Calculated properties

compound & space group & functional & result \\
\hline
La3CuZn & Cmcm & r2SCAN meta-GGA & field gradient Vzz (Cu) -0.26 ×10²¹ V/m²; field gradient's asymmetry (Cu) 0.44; quadrupole coupling size (Cu) 1.36 MHz; highest NQR line (Cu) 0.704 MHz; field gradient Vzz (Zn) -0.29 ×10²¹ V/m²; field gradient's asymmetry (Zn) 0.06 \\
Na2FeGeS4 & I-4 & HSE06 hybrid DFT & calculated least direct gap 2.84 eV \\
YBiRu2O7 & Imma & r2SCAN meta-GGA & formation energy -1.84 eV per atom \\
trigonal IrNi$_2$ & No. 164 & r2SCAN meta-GGA & sizes of spin moments (with spin-orbit coupling, Ni) 0.90 μB; sizes of spin moments (with spin-orbit coupling, Ir) 0.38 μB; net spin moment (with spin-orbit coupling) 2.04 μB per formula unit \\
rhombohedral AgBi$_2$O$_6$Pd & No. 146 & r2SCAN meta-GGA & formation energy -0.77 eV per atom \\
La6C3F2 & C2/m & r2SCAN meta-GGA & mean Bader charge (La) 1.33 e; mean Bader charge (C) -2.04 e; mean Bader charge (F) -0.91 e \\
triclinic C$_{13}$H$_{10}$CdFNO$_5$ & No. 2 & r2SCAN+rVV10 & field gradient Vzz (N) -6.72 ×10²¹ V/m²; field gradient's asymmetry (N) 0.13; quadrupole coupling size (N) 3.32 MHz; highest NQR line (N) 2.60 MHz; field gradient Vzz (Cd) -11.2 ×10²¹ V/m²; field gradient's asymmetry (Cd) 0.21 \\
tetragonal Mg$_5$Mo$_2$O$_{30}$Sr$_{10}$W$_3$ & No. 87 & r2SCAN meta-GGA & electron density of states mass 1.7 m_e; effective density of conduction states at 300 K 5.7e+19 per cm³; distance to the next conduction band 0.08 eV; hole mass 2.6 m_e; hole density of states mass 8.3 m_e; effective density of valence states at 300 K 6e+20 per cm³ \\
orthorhombic ordered Cu$_3$Ga$_{0.5}$Al$_{0.5}$ & No. 25 & r2SCAN meta-GGA & states at the Fermi level 0.31 per eV per atom \\
triclinic C$_{20}$H$_{22}$Cl$_2$N$_2$O$_6$PdS$_2$ & No. 2 & r2SCAN+rVV10 & nearest neighbours (H–C) 1.08 Å; nearest neighbours (C–O) 1.23 Å; nearest neighbours (N–O) 1.23 Å; nearest neighbours (C–C) 1.38 Å; nearest neighbours (C–S) 1.78 Å; nearest neighbours (Pd–C) 2.13 Å \\
monoclinic Ca$_2$LiO$_6$Ru & No. 14 & r2SCAN meta-GGA & calculated whole band gap of the insulating spin 1.15 eV \\
cubic Ca$_2$InSn & No. 225 & r2SCAN meta-GGA & plasma frequency 5.96 eV; rms Fermi velocity 8.72 ×10⁵ m/s; resistivity times mean free path 12.4 ×10⁻¹⁶ Ω m² \\
monoclinic Br$_6$K$_2$MgSr & No. 14 & r2SCAN+rVV10 & mean Bader basin volume (K) 21.9 Å³; mean Bader basin volume (Sr) 19.1 Å³; mean Bader basin volume (Mg) 6.0 Å³; mean Bader basin volume (Br) 41.5 Å³ \\
hexagonal Cu$_6$LaSc$_2$ & No. 191 & r2SCAN meta-GGA & wavelength (dip in reflectance) 520 nm; reflectance (dip in reflectance) 40 % \\
orthorhombic AlMg$_6$Sn & No. 38 & r2SCAN meta-GGA & states at Fermi level with spin-orbit coupling 0.35 per eV per atom \\
tetragonal AlMg$_8$ & No. 139 & r2SCAN meta-GGA & field gradient Vzz (Al) -0.50 ×10²¹ V/m²; field gradient's asymmetry (Al) 0.00; quadrupole coupling size (Al) 1.75 MHz; highest NQR line (Al) 0.526 MHz \\